thallium copper osmium chloride (TlCu2OsCl8) (P-1)
functional: r²SCAN+rVV10
nearest-neighbour Cu–Cl distance: 2.24 Å
nearest-neighbour Os–Cl distance: 2.29 Å
nearest-neighbour Tl–Cl distance: 3.13 Å